Simulation summary

## Y,Ta co-doped antipolar orthorhombic Pbca Hf0.5Zr0.5O2 with 6.25% Y and 6.25% Ta on the cation sites, on a (001) polar-phase template at 0% epitaxial strain, in its own energetically favored orientation, one Hf14Zr14Y2Ta2O64 quasirandom configuration
r2SCAN+rVV10 results
effective coordination number of Ta: 6.8
mean bond length of Ta: 2.052 Å
effective coordination number of O: 3.4
mean bond length of O: 2.136 Å

## wurtzite aluminum nitride, Cd-for-Al substitution, charge +1, spin 1, about C1 symmetry, nucleus: N with 3 Al at 1.89 to 1.92 Å and 1 Cd at 2.20 Å, with the most spin, mean of 2 alike
DD-PBE0 on HSE06 geometries results
isotropic ¹⁴N hyperfine coupling a: 6.49 MHz
axial ¹⁴N hyperfine coupling b (A∥ = a + 2b): 12.9 MHz
quadrupole coupling eQVzz/h of ¹⁴N: 5.04 MHz
net spin on the atom (in its Voronoi cell): 0.545 electrons

## diffusion of the Ru vacancy along the coincidence interface of RuAl(110) with Ti-terminated TiN(111), matched at 13:21 surface cells, rotated by 11.3°, TiN strained by 1.7% and -1.2%
RPBE results
remark: the same calculation in r2SCAN missed its lab check; an idealized interface
segregation energy from the same defect in bulk RuAl (negative if bound): -0.32 eV

## Pca2_1 Hf0.5Zr0.5O2(111) ferroelectric capacitor with Pt(111) electrodes under short-circuit boundary conditions, 6 cation planes thick, ordered alloy, fcc Pt strained to fit the film, abrupt single-domain model, polarization counted from cubic fluorite, with 1/2 N added for each outermost cation at its top interface, polarized away from the top interface, at the interface that the polarization points away from
r2SCAN+rVV10 results
remark: not checked against measurements; an electrode reconstructed
areal density of contacts from the film's N to the electrode's Pt: 4.4 per nm²
shortest length of contacts from the film's N to the electrode's Pt: 1.96 Å
mean length of contacts from the film's N to the electrode's Pt: 1.97 Å
areal density of contacts from the film's O to the electrode's Pt: 4.4 per nm²
shortest length of contacts from the film's O to the electrode's Pt: 2.06 Å
mean length of contacts from the film's O to the electrode's Pt: 2.11 Å

## tetragonal N3Nb4 [No. 139], Ca diffusing by the vacancy mechanism, at a Nb lattice site with a paired Nb vacancy, rich limits bounded by the pure elements or by spontaneously forming vacancies, no competing compounds included
PBEsol on r2SCAN geometries results
remark: the same calculation in r2SCAN missed its lab check; diffusion in real samples may be far faster
activation energy of diffusion with equilibrium vacancies (Nb-rich): 5.61 eV
activation energy of diffusion with equilibrium vacancies (N-rich): 3.58 eV

## adsorbate-free RuO2(110), ordered monolayer of the phosphonic acid C12H27O3P (R-PO(OH)2 → RPO3H* + H*, R = dodecyl, H* on a surface anion), areal density 3.4 nm⁻², 2-molecule supercell
r2SCAN+rVV10 on rev-vdW-DF2 geometries results
remark: not checked against measurements; r2SCAN+rVV10's magnetism here may be an artefact; a proton has passed between the heads, so the equation gives their average form; without spin, though the layer may be magnetic
reaction energy per molecule (from the uncoated surface and the gas, negative if favourable): -4.19 eV

## wurtzite Al0.67Sc0.33N carrying Si on the cation sublattice at 4.17% site occupancy and C on the anion sublattice at 4.17% site occupancy, stress-free, one Al30Sc16Si2C2N46 SQS, homogeneous ferroelectric reversal along the path through the layered-hexagonal nonpolar reference
DFT-PBEsol results
remark: the same calculation in r2SCAN+rVV10 missed its lab check; real films switch at far lower fields
intrinsic coercive field from the path's steepest slope (forward): 10.9 MV/cm
intrinsic coercive field from the path's steepest slope (backward): 9.5 MV/cm

## gaseous NiMe2(cod), name: (1,5-cyclooctadiene)dimethylnickel
ωB97M-V//ωB97X-D3(BJ) results
remark: not checked against measurements; the double hybrid and the other functionals disagree
vertical ionization energy: 6.78 eV
adiabatic electron affinity: 0.55 eV

## non-crystalline In-Ga oxide of metal composition In:Ga = 3:1, In atom (bonded to 6 O; 3.94 Å from the defect) at an O vacancy (charge 0; the missing O was bonded to 3 In and 1 Ga; nearest metals In at 1.5 Å, In at 2.4 Å, Ga at 2.5 Å, In at 2.6 Å and In at 2.8 Å)
HSE06 on r2SCAN geometries results
remark: such values missed their lab check, which had only other elements; a learned potential made the glass; it may ionize in a larger cell; includes a lasting rearrangement of the glass
quadrupole coupling C_Q of ¹¹⁵In: 183 MHz

## alpha-aluminum oxide, defect pair of a La-for-Al substitution and a La-for-Al substitution, charge-state-specific ground-state geometry
DFT-HSE06 results
remark: not checked against measurements
transition level above valence band (0/-1): 8.06 eV
pressure coefficient of the transition level's height above the valence band (0/-1): 23 meV/GPa
pressure coefficient of the transition level's depth below the conduction band (0/-1): 29 meV/GPa

## isolated slab of 6 cation layers cleaved from bulk Fm-3m fluorite CeO2 parallel to (100), clean slab with optimized in-plane lattice vectors, areas as cleaved
r2SCAN+rVV10 results
remark: not checked against measurements
mean cation Bader charge in cation layer 1 (counted from the surface, mean of both faces): 2.33 e
mean cation Bader charge in cation layer 2 (counted from the surface, mean of both faces): 2.38 e
mean cation Bader charge in cation layer 3 (counted from the surface, mean of both faces): 2.38 e

## amorphous oxide with a metal composition of In:Ga:Zn = 1:3:2, H atom (neighbours In at 1.79 Å (which has 4 O), Zn at 2.11 Å (4 O); nearest O at 2.52 and 2.66 Å) at an O vacancy with one H 2.5 Å away (charge -1; as H on metal; the missing O was bonded to 2 In, 1 Ga and 1 Zn; the metals nearest to the vacant site are In at 1.8 Å, In at 1.9 Å, Ga at 2.3 Å, Zn at 2.5 Å and Zn at 3.7 Å)
LAK on r2SCAN geometries results
remark: such values missed their lab check, which had only other elements; a learned potential made the glass; metals trap two of the electrons, and in HSE06 such forms are almost never as stable as charge +1
quadrupole coupling C_Q of ²H: 0.049 MHz
field-gradient asymmetry η: 0.28

## tetragonal STO [No. 140], Ni-for-Ti substitution, net magnetization 0 μB (q = 0), 1 μB (q = -1)
DFT-r2SCAN results
remark: one charge is never the lowest (negative U); depends on the cell's size; may include a distortion of the host itself
mass-weighted displacement ΔQ between the charge states (0/-1): 1.85 amu^½ Å
largest displacement of an atom between the charge states (0/-1): 0.13 Å

## amorphous In-Ga-Zn oxide (In:Ga:Zn = 2:3:1), Ga atom (bonded to 4 O; 3.11 Å from the defect) at interstitial H (charge -1; as H on metal; nearest metals In at 1.7 Å, In at 3.0 Å, Ga at 3.1 Å, Ga at 3.3 Å and Ga at 3.6 Å)
LAK on r2SCAN geometries results
remark: such values missed their lab check; a learned potential made the glass; usually not the lowest form at this charge
quadrupole coupling C_Q of ⁷¹Ga: 14.2 MHz

## 4H-silicon carbide [No. 186], Pt-for-Si substitution, 4H polytype, charge -1, spin 3/2, on the hexagonal site of Si, about C3v symmetry, nucleus: C with 4 Si at 1.87 to 1.89 Å, 4.77 Å from the atom with the most spin, mean of 9 alike
PBEsol on HSE06 geometries results
isotropic ¹³C hyperfine coupling a: 6.15 MHz
axial ¹³C hyperfine coupling b (A∥ = a + 2b): 1.12 MHz
net spin on the atom (in its Voronoi cell): 0.031 electrons

## N-terminated ε-TaN(10-11) with subsurface interstitial B, 1.2 × 10¹⁴ B atoms/cm², most stable position in the 2.15–4.3 Å depth range
BEEF-vdW on rescaled rev-vdW-DF2 geometries results
remark: the same calculation in rev-vdW-DF2 missed its lab check on pure metals
absorption energy (B taken from gaseous BH3 minus 3/2 H2, negative if exothermic): 3.19 eV
energy relative to B on the surface: 3.35 eV

## NiSi [Pnma], Pt-O pair (Pt on Ni's site and O off-centre on a vacant Ni site), MnP type structure, 96-site supercell, 3.42 Å apart, on lattice sites 3.34 Å apart, sharing 1 host neighbour, O beside 3 Si
DFT-r2SCAN results
change in the relaxation volume on pairing: 0.0 Å³
largest displacement of a host atom: 0.31 Å
Bader charge of Pt: -1.66 e
shortest Pt-Si distance: 2.37 Å
displacement of Pt off the lattice site: 0.14 Å
Bader charge of O: -1.74 e

## amorphous oxide with a metal composition of In:Ga:Zn = 3:1:2, In atom (bonded to 6 O; 3.77 Å from the defect) at an O vacancy (charge +2; the missing O was bonded to 1 In, 1 Ga and 1 Zn; nearest metals Zn at 1.8 Å, Ga at 2.0 Å, In at 2.6 Å, In at 3.3 Å and In at 3.4 Å)
DFT-r2SCAN results
remark: such values missed their lab check, which had only other elements; a learned potential made the glass; the structure isn't a minimum in HSE06
quadrupole coupling C_Q of ¹¹⁵In: 219 MHz
field-gradient asymmetry η: 0.50

## gaseous GaH2(NEtMe), name: (ethylmethylamido)dihydridogallium
binary-encounter-Bethe (BEB) theory on G0W0 levels//ωB97X-D3(BJ) results
remark: not checked against measurements
total electron-impact ionization cross section at 70 eV: 15.4 Å²
total electron-impact ionization cross section at 100 eV: 15.0 Å²
total electron-impact ionization cross section at 200 eV: 12.0 Å²
total electron-impact ionization cross section at 500 eV: 7.27 Å²
total electron-impact ionization cross section at 1000 eV: 4.50 Å²

## phosphorus diffusing through bulk iridium
DFT-PBEsol results
remark: the same calculation in r2SCAN missed its lab check
activation energy including any defect formation: 2.59 eV

## Hf(CH3O) adsorbed on Hf/N-terminated HfN(100)
RPBE//rev-vdW-DF2 results
remark: the same calculation in rev-vdW-DF2 missed its lab check
formation energy (against Hf(s), CH4(g), H2O(g) and H2(g)): 1.57 eV

## cubic platinum dialuminide [No. 225], I trapped at a vacancy of Pt, I adjacent to 8 Al
DFT-r2SCAN results
vibrational energy ħω of I in the fixed host (lowest of three modes): 13 meV
vibrational energy ħω of I in the fixed host (middle of three modes): 13 meV
vibrational energy ħω of I in the fixed host (highest of three modes): 13 meV

## the gas-phase dissociation MnCp(C2Me2)(CO) → MnCp(CO) + MeC≡CMe, C2Me2: 2-butyne
PBE0-D3(BJ)//ωB97X-D3(BJ) results
remark: not checked against measurements; a ground state's spin is unsure
bond dissociation energy at 0 K: 1.02 eV

## bilayer of H-MoSTe (S-Mo-Te from the bottom) in AbA AbA stacking, stacking listed bottom to top, anions in uppercase
optB86b-vdW results
remark: not checked against measurements; rough, as the gap is nearly or fully closed
electrostatic potential step (vacuum above minus below): 2579.5 mV

## gaseous TeH(hmds), name: (bis(trimethylsilyl)amido)hydridotellurium
ωB97M-V//ωB97X-D3(BJ) results
remark: not checked against measurements
vertical ionization energy: 8.03 eV
adiabatic ionization energy: 7.28 eV
adiabatic electron affinity: 0.98 eV
anion vertical detachment energy: 2.47 eV

## zincblende Ge0.5Si0.5 [No. 216], Au-for-Ge substitution, modeled as ordered, charge state q = +1, no phonon scattering by electrons or holes
r2SCAN + T-matrix and Boltzmann transport results
remark: this method missed its lab check on dopants that give free carriers; rough, as its electronic state depends on the k-points; the real, disordered material conducts heat much less well
lattice thermal conductivity at 300 K (1e17 defects/cm³): 123 W/(m K)
lattice thermal conductivity at 300 K (1e18 defects/cm³): 102 W/(m K)
lattice thermal conductivity at 300 K (1e19 defects/cm³): 58.6 W/(m K)
lattice thermal conductivity at 300 K (1e20 defects/cm³): 20.2 W/(m K)

## interstitial C at the coincidence interface of Si-terminated NiSi2(111) with O-terminated α-quartz SiO2(0001), areal solute density 1/0.88 nm⁻², commensurate 7:4 surface cells, θ = 19.1°, ε(SiO2) = 2.4%, 2.4%
DFT-r2SCAN results
remark: this method missed its lab check; an idealized interface, with no sites tried inside the SiO2; the partner has distorted; the conductor would break within itself first; the bare oxygen-rich face may have a lower form
Rice-Wang change in the work of separation per solute atom (negative if embrittling) (solute on the NiSi2 fracture surface): -0.18 eV
change in the work of separation per area (solute on the NiSi2 fracture surface): -0.03 J/m²

## tetragonal Al3Ru2 [No. 139], vacancy-mediated Ru self-diffusion, diffusion of the material's own atoms
optB86b-vdW on r2SCAN geometries results
remark: not checked against measurements; activation energies built on it missed their lab check
migration barrier (within the (001) plane): 2.97 eV
upper bound on the migration barrier (in all three dimensions): 6.39 eV

## vacuum-separated Hf0.5Zr0.5O2 (110) slab containing 8 cation layers and constructed from the monoclinic structure (space group P21/c), alternating Hf/Zr layers, coverage of 3 NH3 per 38 Å² surface cell on each side
r2SCAN+rVV10 results
remark: not checked against measurements; some molecules are loosely bound and turn easily; sensitive to the arrangement of H
mean bond length in cation layer 7 (counted from the face with the higher vacuum level): 2.149 Å
mean bond length in cation layer 8 (counted from the face with the higher vacuum level): 2.125 Å

## gaseous VCpF, name: (cyclopentadienyl)fluorovanadium
CCSD(T)//ωB97X-D3(BJ) results
remark: not checked against measurements; a ground state's spin is unsure; the ion is at best metastable; a dipole-bound anion wouldn't show in this basis
adiabatic electron affinity: -0.08 eV

## zircon (ZrSiO4), defect pair of a La-for-Zr substitution and a N-for-O substitution, charge 0, spin 1, about Cs symmetry, nucleus: Si with 3 O at 1.58 to 1.60 Å and 1 N at 1.79 Å, 1.79 Å from the atom with the most spin
PBEsol on HSE06 geometries results
remark: the ground state is unsure
net spin on the atom (in its Voronoi cell): 0.003 electrons

## hexagonal pentatitanium trisilicide [No. 193], F interstitial, lowest-energy site, F coordinated by 6 Ti
DFT-r2SCAN results
vibrational energy ħω of F in the fixed host (lowest of three modes): 29 meV
vibrational energy ħω of F in the fixed host (middle of three modes): 30 meV
vibrational energy ħω of F in the fixed host (highest of three modes): 30 meV